{"formula": "lanthanum-doped wurtzite AlN (8.33% of cation sites) with dopants filling consecutive basal planes in turn", "case": "stress-free, Al44La4N48 cell", "xc": "HSE06", "κ_⊥ (static, perpendicular to c, fixed strain)": 9.49, "static relative permittivity ε_r along c at constant strain": 10.79}
{"formula": "elementary step Ir(CO)₃* + * → Ir(CO)₂* + CO* on Ir(111)", "xc": "optB88-vdW//rev-vdW-DF2", "remark": "this method puts whole depositions too far uphill", "Δ_rE for separately adsorbed species [eV]": -0.31}
{"formula": "otherwise bare Si(001)-(2×1)", "case": "reaction SnH2* → Sn* + H2(g) (elimination from an adsorbed fragment; the group's H leaves with one of its own H atoms) bridging neighbouring atoms of two dimers in one row (Si and Si), 2.36 nm² cell", "xc": "r2SCAN+rVV10", "remark": "not checked against measurements; a state with two lone dangling bonds may have a lower, spin-polarized form", "activation energy E_a [eV]": 1.71, "barrier for the back reaction of the adsorbed products [eV]": 1.42}
{"formula": "rutile-structured TiO₂ with 4 aluminum substituted for titanium and 2 missing oxygen atoms per 16 formula units", "case": "lowest arrangement found, stress-free, space group C2/m, the ideal rutile cell's axes a ≤ b", "xc": "PBEsol", "remark": "the same calculation in r2SCAN+rVV10 missed its lab check; undoped rutile TiO2 comes out much too soft", "soft TO mode frequency for E ∥ a [cm-1]": 268, "soft-mode frequency ω_s in the b direction [cm-1]": 211, "c-axis soft-mode frequency [cm-1]": 165, "soft-mode fraction of the ionic dielectric tensor component ε_ion,aa": 0.18, "fraction of the b-axis ionic permittivity due to the soft mode": 0.11, "soft-mode dielectric strength normalised to the sum over all polar phonons (E ∥ c)": 0.24}